Calculated properties

We ran r2SCAN on Sr4B2O6BrCl (P3m1) (using the Ba4B2O6BrCl cell parameters) and found that its softest optical mode frequency at q = 0 (negative if unstable) is 37.27 cm⁻¹, its ⟨ε∞⟩ is 2.695, its long-wavelength refractive index n∞ averaged over polarisation directions is 1.641 and its birefringence (ne − no) is -0.067.

We ran HSE06 on CaMgAu2 (P4/mmm) (+1.2% shear strain between [100] and [001]) and found that its softest optical mode frequency at q = 0 (negative if unstable) is 58.27 cm⁻¹.

When GaIn3Y4Se2 (Pm) (uniaxial strain ε = +2.4% along [010]) is calculated with PBEsol, the softest optical mode frequency at q = 0 (negative if unstable) is 52.11 cm⁻¹.

When Mn3Mg3Se4Te2 (P3m1) (under biaxial strain of +1% in the (0001) plane) is calculated with HSE06 (remark: not the ground state), the softest optical mode frequency at q = 0 (negative if unstable) is 24.74 cm⁻¹.

When Re4S4Te3Se (R3m) (-0.5% biaxial strain in the (0001) plane) is calculated with r2SCAN, the softest optical mode frequency at q = 0 (negative if unstable) is 93.36 cm⁻¹.

We ran MACE-MPA-0 (machine-learned potential) on Bi2Mn2Ba (I4/mmm) (at 1.5 GPa) and found that its softest optical mode frequency at q = 0 (negative if unstable) is 46.56 cm⁻¹.

We ran GFN1-xTB (tight binding) on Pb2SeTe (P4/nmm) (+2.4% biaxial strain in the (001) plane, other dimensions held) and found that its softest optical mode frequency at q = 0 (negative if unstable) is -117.9 cm⁻¹.

When Ru3WSi4 (R3) is calculated with PET-MAD-S 1.6 (machine-learned potential), the softest optical mode frequency at q = 0 (negative if unstable) is 110.5 cm⁻¹.